DFT results

When TlSe-type InKS2 is calculated with r²SCAN+SOC, the hole mass (harmonic mean over directions) is 1.058 m_e. We ran r²SCAN on AlCdCuHgSe4 in I-4, tetragonal and found that its hole mass (harmonic mean over directions) is 0.212 m_e, its shear modulus (Hill average) is 21.23 GPa, its Young's modulus (Hill average) is 56.98 GPa, its elastic constant C11 is 78.17 GPa, its elastic constant C12 is 51.45 GPa and its elastic constant C13 is 51.46 GPa. When digallium pentatelluride in Cmc21, orthorhombic is calculated with HISS (remark: doubtful), the hole mass (harmonic mean over directions) is 0.450 m_e. When Ca5MgTe6 in C2/m, monoclinic is calculated with r²SCAN+D3(BJ), the hole mass (harmonic mean over directions) is 0.351 m_e. When BNbO4 in F-43m, cubic is calculated with LDA (remark: doubtful), the hole mass (harmonic mean over directions) is 1.920 m_e. When Al2Se2Te in I41md, tetragonal is calculated with r²SCAN, the hole mass (harmonic mean over directions) is 1.578 m_e, the shear modulus (Hill average) is 19.31 GPa, the Young's modulus (Hill average) is 46.73 GPa, the elastic constant C11 is 62.88 GPa, the elastic constant C12 is 11.07 GPa and the elastic constant C13 is 12.60 GPa. We ran HSE on Cd2SnPbP4 in I-4 and found that its hole mass (harmonic mean over directions) is 0.129 m_e and its energy of mixing from CdSnP2 and CdPbP2 in the I-42d structure is -0.112 meV/atom. We ran mTASK on Sn2SO3 in R-3m and found that its hole mass (harmonic mean over directions) is 2.720 m_e. When AuBr5K2 in C2/m, monoclinic is calculated with HSE (remark: doubtful), the hole mass (harmonic mean over directions) is 0.453 m_e. When RbCl2F in Cm is calculated with LDA (remark: doubtful), the hole mass (harmonic mean over directions) is 4.248 m_e. When Cd2HgZn2S5 in Cm is calculated with GGA-PBEsol, the hole mass (harmonic mean over directions) is 0.268 m_e and the energy of mixing from Hg3Zn2S5 and Cd3Zn2S5 in the Cm structure is 0.367 meV/atom. When a two-dimensional crystal of Br6CaSn2 in C2/m, monoclinic (3 layers thick) is calculated with r²SCAN-L (remark: doubtful), the hole mass (harmonic mean over directions) is 1.544 m_e. When lithium silicofluoride in P321, trigonal is calculated with GGA-PBEsol (remark: doubtful), the hole mass (harmonic mean over directions) is 4.619 m_e. We ran GGA-PBEsol on cesium hexafluoroiodate(V) in R-3, rhombohedral (remark: doubtful) and found that its hole mass (harmonic mean over directions) is 3.971 m_e. We ran optB88-vdW on Br6CdCsY in P312, trigonal (remark: doubtful) and found that its hole mass (harmonic mean over directions) is 4.638 m_e. We ran r²SCAN+D3(BJ) on a sheet of InGaSe2 in P3m1 (2 layers) and found that its hole mass (harmonic mean over directions) is 3.545 m_e. We ran r²SCAN+D3(BJ) on BrCl4InK4 in Cm, monoclinic and found that its hole mass (harmonic mean over directions) is 0.999 m_e. When Cd3Ge2HgTe8 in C2, monoclinic is calculated with r²SCAN, the hole mass (harmonic mean over directions) is 0.272 m_e and the energy of mixing from Hg2GeTe4 and Cd2GeTe4 in the I-42m structure is 0.635 meV/atom. When Y2Cu2O2SeS in Imma is calculated with r²SCAN, the hole mass (harmonic mean over directions) is 0.832 m_e and the energy of mixing from YCuOSe and YCuOS in the P4/nmm structure is 3.397 meV/atom. We ran r²SCAN on CdMgPb2Se6Sn2 in C2, monoclinic and found that its hole mass (harmonic mean over directions) is 0.240 m_e and its energy of mixing from PbSnCdSe3 and PbSnMgSe3 in the Imm2 structure is -0.661 meV/atom. We ran r²SCAN-L on BrCl2Tl in Cm, monoclinic (remark: doubtful) and found that its hole mass (harmonic mean over directions) is 2.309 m_e. We ran EV93 on a two-dimensional crystal of HgO3V in P-1, triclinic (2 layers thick) and found that its hole mass (harmonic mean over directions) is 1.170 m_e. We ran PBEsol+D3(BJ) on Cl6Li2Te in P-31m, trigonal and found that its hole mass (harmonic mean over directions) is 3.092 m_e. We ran BLYP on InLiNbRh in F-43m, cubic (remark: doubtful) and found that its hole mass (harmonic mean over directions) is 0.261 m_e.